Crystal  Space group  Method  Atomic volume [Å3/atom]
tetragonal PtCu₂Ga  #123  HSE06 hybrid DFT  13.4
rhombohedral Ga₅B₃As₈  #160  r2SCAN meta-GGA  19.3
trigonal ScGe₂GaSe₅  #156  r2SCAN+rVV10  23.5
rhombohedral InGaN₂  #160  r2SCAN meta-GGA  13.5